PrMg2Au4 in I4/mmm
functional: r2SCAN+rVV10
volumetric mass density: 11.78 g/cm³
energy above the convex hull of competing phases: -24 meV per atom
D(EF): 0.43 per eV per atom

YRhB in P-6m2
functional: r2SCAN meta-GGA
magnetic moment per atom: 0.00 μB/atom

CoTcI6 in R3
functional: r2SCAN+U+rVV10
computed Eg^dir: 1.09 eV

LuFe3B2 in P6/mmm, no spin
functional: r2SCAN meta-GGA
computed band gap: 0.00 eV

KAlC in P63/mmc
functional: r2SCAN meta-GGA
formation energy: 0.22 eV atom⁻¹

NaZnAlN2 in P3m1
functional: r2SCANh
computed band gap: 1.77 eV

NbW3 in Fm-3m, NSP calculation
functional: r2SCAN meta-GGA
V/N: 16.3 Å^3/atom

CrN in Pm-3m
functional: DFT (PBE)
magnetic moment per atom: 0.00 μB/atom

LiCu3S2 in P21
functional: DD-r2SCANH with spin-orbit coupling
difference between the lowest direct and fundamental band gaps (E_dir − Eg) in DD-r2SCANH: 0.02 eV

CrUO6 in C2
functional: r2SCAN+U
V/N: 17.9 Å^3/atom

Li8O(BO3)2 in P-1
functional: r2SCAN meta-GGA
V/N: 8.4 Å^3/atom

TlHg(NO2)3 in R3
functional: r2SCAN meta-GGA
computed Eg^dir: 2.26 eV